compound  method  remark  harmonic specific heat at 100 K [J/g·K]  harmonic specific heat at 150 K [J/g·K]  harmonic specific heat at 200 K [J/g·K]  harmonic specific heat at 250 K [J/g·K]  harmonic specific heat at 300 K [J/g·K]  harmonic specific heat at 400 K [J/g·K]
a-Si$_{0.37}$B$_{0.33}$Al$_{0.3}$O$_{1.69}$  r2SCAN+rVV10  a learned potential made the glass  0.285  0.443  0.580  0.696  0.794  0.945